Calculated properties

According to r2SCAN, wurtzite GaN with Sb on 33.3% of the cation sites (stress-free, one quasi-random Ga32Sb16N48 cell) (remark: not checked against measurements) has a √(C33^D/ρ) of 5.33 km/s. At the ωB97M-V/C-PCM//B3LYP-D4 level, the Si(OH)F2-H + HO2⁻ reaction (Si–H oxidation in water) (with 3 extra water molecules treated explicitly, 1 mol L⁻¹ etchant, oxidation via a multistep mechanism) (remark: this method missed its lab check; the change with temperature is unreliable; probably too high, as this functional overestimates saddles with a long O-O bond) shows a base-10 logarithm of the per-bond Eyring rate in s⁻¹ at 80 °C and an etchant concentration of 1 mol L⁻¹ of 0.5. At the PBEsol (partly with r2SCAN force constants) + T-matrix and Boltzmann transport level, an As-for-O substitution (As_O) in alpha-Ga2O3 (charge state -1, free-carrier scattering neglected, defect concentration 1 × 10²⁰ cm⁻³, directionally averaged) (remark: the same calculation in r2SCAN missed its lab check on dopants that give free carriers; the defect's scattering is probably a little low) shows a lattice thermal conductivity κL at room temperature including only the force-constant perturbation of the defect of 10.8 W m⁻¹ K⁻¹. At the r2SCAN level, an O atom (bonded to 2 In and 2 Zn; to 2 In and 1 Zn without the defect; 3.66 Å from the defect) at interstitial H (charge +1; as a hydroxyl; nearest metals Zn at 2.4 Å, In at 2.7 Å, In at 2.7 Å, In at 2.7 Å and Ga at 3.4 Å) in a-InGaZnO (In:Ga:Zn = 3:1:2) (remark: such values missed their lab check; a learned potential made the glass) shows a ¹⁷O quadrupolar coupling constant C_Q of -2.41 MHz and an EFG tensor asymmetry of 0.82.